initially bare monoclinic HfO2(-111), then modified (O replaced by 2 Br: 3.1 per nm²), recoil ejection of Br from the surface, 1.31 nm² slab at 0 K, outermost Br with 1 bond to substrate Hf, launched at 4.961 eV along the outward normal, single run
functional: r2SCAN molecular dynamics
remark: the fragment may still share charge with the slab where its flight was stopped
kinetic energy of the Br along the normal (at 15.94 fs): 4.27 eV
kinetic energy of the Br along the normal (at 33.5 fs): 3.36 eV
kinetic energy of the Br along the normal (at 51.5 fs): 2.71 eV
kinetic energy of the Br along the normal (at 72.5 fs): 2.22 eV
kinetic energy of the Br along the normal (at 93.49 fs): 1.92 eV